DFT results

hexagonal WVTe₄ [P-6m2] was studied in GGA-PBEsol, where its highest spin magnetic moment among all atomic sites equals 1.269 Bohr magnetons.

K3MgCuBiO6 [C2] was studied in MS1, where its highest spin magnetic moment among all atomic sites equals 0.682 Bohr magnetons.